First-principles data

At the r2SCAN level, a Zr substitutional on Ti (13-fold site) in In3Ti9O2 in P-3m1 (1 in 18) shows a lattice constant a of 5.855 Å, a lattice parameter c of 7.271 Å, a mean nearest-neighbor distance dNN of the dopant site of 2.273 Å and an atomic volume change ΔΩ/Ω0 of 1.319 %.